Computed values

| compound | case | theory | remark | energy (enthalpy) relative to AcBbA BcCaB stacking [meV per unit cell] | perpendicular distance between facing atomic planes of neighbouring layers [angstrom] |
|---|---|---|---|---|---|
| bilayer of α-In2Se3-type In2S3 (fourfold side down) on α-In2Se3-type In2S3 (fourfold side up) in AcBbA AbBcA stacking | under a vertical pressure of 1 GPa, sites lettered from the bottom, anions in capitals | r2SCAN+rVV10 | not checked against measurements; a layer's own planes slip at some shifts, so it may keep its form only by symmetry | 148.98 | 3.582 |